DFT results

## Se replacing As at the interface between Al0.5Ga0.5As and the GaAs(001) substrate, areal density 1.56 × 10¹⁴ cm⁻²
r2SCAN meta-GGA results
energy relative to the main interface site (in place of As, in the interior of GaAs): 0.07 eV
energy relative to the main interface site (in place of As, in the seventh atomic layer of GaAs): 0.07 eV
energy relative to the main interface site (in place of As, in the third atomic layer of GaAs): 0.08 eV
energy relative to the main interface site (in place of As, in the first atomic layer of GaAs): 0.04 eV
energy relative to the main interface site (in place of As, in the second atomic layer of Al0.5Ga0.5As): 0.00 eV
energy relative to the main interface site (in place of As, in the interior of Al0.5Ga0.5As): -0.02 eV

## Co in place of Ti at the interface of C49-TiSi2(010) on Si0.5Ge0.5(001), 1.62×10¹⁴ per cm²
HSE06 hybrid DFT results
remark: another sort of site lies lower; an idealized interface; the same calculation in r2SCAN failed its lab check
energy relative to the main interface site (in place of Ti, in the second atomic layer of C49-TiSi2): 0.00 eV
energy relative to the main interface site (in place of Ti, in the interior of C49-TiSi2): 1.65 eV

## Na as an interstitial at the interface of SiO2 on Si(001), model with a dimer, 1.69×10¹⁴ per cm²
HSE06 hybrid DFT results
remark: energies inside the insulator are largely the cost of charging the slab; an idealized interface; this method failed its lab check
energy relative to the main interface site (as an interstitial, in the interior of Si): 2.88 eV
energy relative to the main interface site (as an interstitial, in the interface): 0.00 eV

## Ag/GaAs junction, Ag(110) on GaAs(110), with Se_As at the interface, areal density 2.2 × 10¹⁴ cm⁻²
HSE06 hybrid DFT results
remark: a lone dopant may differ; an idealized interface; the same calculation in r2SCAN failed its lab check on Si and Ge
energy relative to the main interface site (in place of As, in the interior of GaAs): 1.26 eV
energy relative to the main interface site (in place of As, in the second atomic layer of GaAs): 0.14 eV
energy relative to the main interface site (in place of As, in the first atomic layer of GaAs): 0.00 eV

## Cl interstitial at the HfSi2(010)/Si(001) interface, areal density 1.69 × 10¹⁴ cm⁻²
r2SCAN meta-GGA results
remark: another sort of site lies lower; the contact is strongly strained; a lone dopant may differ; an idealized interface; this method failed its lab check
energy relative to the main interface site (as an interstitial, in the interior of Si): 2.69 eV
energy relative to the main interface site (as an interstitial, in the interface): 0.00 eV
energy relative to the main interface site (in place of Si, in the second atomic layer of HfSi2): -0.34 eV
energy relative to the main interface site (in place of Si, in the interior of HfSi2): 0.78 eV
energy relative to the main interface site (as an interstitial, in the interior of HfSi2): 1.60 eV

## O as an interstitial at the interface of Si0.5Ge0.5 on Si(111), 1.95×10¹⁴ per cm²
r2SCAN meta-GGA results
remark: the alloy is an ordered stand-in
energy relative to the main interface site (as an interstitial, in the interior of Si): 0.29 eV
energy relative to the main interface site (as an interstitial, in the interface): 0.00 eV
energy relative to the main interface site (as an interstitial, in the interior of Si0.5Ge0.5): -0.02 eV

## Si0.5Ge0.5 on Ge(001) with a substitutional C impurity (Ge or Si site) at the interface, areal density 1.55 × 10¹⁴ cm⁻²
r2SCAN meta-GGA results
remark: the alloy is an ordered stand-in
energy relative to the main interface site (in place of Ge, in the interior of Ge): 0.22 eV
energy relative to the main interface site (in place of Ge, in the sixth atomic layer of Ge): 0.22 eV
energy relative to the main interface site (in place of Ge, in the third atomic layer of Ge): 0.20 eV
energy relative to the main interface site (in place of Ge, in the first atomic layer of Ge): 0.07 eV
energy relative to the main interface site (in place of Si, in the first atomic layer of Si0.5Ge0.5): 0.12 eV
energy relative to the main interface site (in place of Ge, in the second atomic layer of Si0.5Ge0.5): 0.07 eV

## substitutional Sb on the Si site at the β-Si3N4/Si(111) interface, areal density 1.95 × 10¹⁴ cm⁻²
r2SCAN meta-GGA results
remark: a nearly equal site gives another shift; an idealized interface; this method failed its lab check
energy relative to the main interface site (in place of Si, in the interior of Si): 0.45 eV
energy relative to the main interface site (in place of Si, in the sixth atomic layer of Si): 0.43 eV
energy relative to the main interface site (in place of Si, in the third atomic layer of Si): 0.00 eV
energy relative to the main interface site (in place of Si, in the second atomic layer of Si): 0.37 eV
energy relative to the main interface site (in place of Si, in the first atomic layer of Si): 0.08 eV
energy relative to the main interface site (in place of Si, in the interior of β-Si3N4): 6.02 eV